transition-state theory on HSE06-D3(BJ)//r2SCAN+rVV10 (no better than guessing on published processes) gives the initial uptake of tricarbonyl(trimethylenemethane)ruthenium after the inhibitor aniline (100 Pa; a full layer wherever it stays) on Cu2O(100) model of Cu native oxide with 5.6 bridging OH nm⁻² compared with amorphous SiO2 with 4.1 OH nm⁻² (precursor supplied at 10 Pa) (remark: r2SCAN+rVV10 missed its lab check on sticking probabilities; first steps on ideal surfaces, not a film's selectivity; one patch of a glass that a learned potential made; the limits are for a further step that takes 1 s or no time; the reference surface relaxed to a lower form; the slab has a lower form; this approach missed its lab check on selectivity; uptake on oxidised Cu may be too low) a lower-bound log₁₀ uptake-rate ratio, oxidised Cu/SiO2, at 250 °C of -36.9, a lower-bound log₁₀ uptake-rate ratio, oxidised Cu/SiO2, at 350 °C of -30.8, an upper limit of log10 of the uptake rate on oxidised Cu over that on SiO2 at 250 °C of -34.6 and an upper limit of log10 of the uptake rate on oxidised Cu over that on SiO2 at 350 °C of -26.9.